Simulation summary

Er-Tl compound Er3Tl (Pm-3m); DFT-r2SCAN (remark: 4f levels left out); calculated band gap 0.00 eV
scandium molybdenum boride ScMoB3 (Cmcm); DFT-r2SCAN; phonon-limited resistivity at 300 K along the best direction in r2SCAN 17.76 μΩ cm; ratio of the highest to the lowest resistivity by direction in r2SCAN 1.57; phonon-limited resistivity at 77 K by Ziman's formula in r2SCAN 2.06 μΩ cm; rise of the phonon-limited resistivity with temperature at 300 K in r2SCAN 0.445 % per K; Drude lifetime of the electrons at 300 K in r2SCAN 17.2 fs; plasma energy in r2SCAN 3.55 eV
potassium hydroxide (P21/c); DFT-HSE06 (remark: without LO-TO splitting); highest zone-center phonon 3720 cm-1
SnAsBr (P21/m); r2SCAN+rVV10; density 5.50 g/cm³; cohesive energy 2.94 eV/atom; states at Fermi level 0.25 per eV per atom
β-cadmium oxalate; r2SCAN+rVV10; static dielectric constant 6.9
ordered MnSe0.75S0.25 (Pmm2); DFT-HSE06; calculated least direct gap 2.06 eV
K-Ga-Sn compound KGa2Sn2 (I4/mmm); DFT-r2SCAN; formation energy -0.18 eV/atom
Li5Ge2 (R-3m); anisotropic Eliashberg theory in PBEsol; superconducting temperature by anisotropic Eliashberg theory 0.0 K
Cs2P3 (Fmmm); DFT-r2SCAN; magnetic moment 0.00 μB/atom
zinc titanium nitride ZnTi3N2 (P-3m1); DFT-r2SCAN; magnetic moment 0.00 μB/atom
sodium tetraiodoaluminate (Pmn21); r2SCAN+rVV10; density 3.86 g/cm³; energy above competing phases 27 meV/atom; cohesive energy 2.77 eV/atom
potassium zinc oxide K2ZnO2 (I4/mmm); DFT-r2SCAN; formation energy -1.45 eV/atom
L12 NbZn3 (Pm-3m); DFT-PBEsol; resistivity at 300 K 10.8 μΩ cm
Ti-Nb-Ga compound Ti2NbGa (Cmcm); DFT-r2SCAN; density 6.55 g/cm³; cohesive energy 5.02 eV/atom; states at Fermi level 0.78 per eV per atom
Ge5Te4I2 (Cm); vdW-DF-cx; energy above competing phases 15 meV/atom
KNa2HSe2 (P63mc); DFT-r2SCAN; volume 26.1 Å³/atom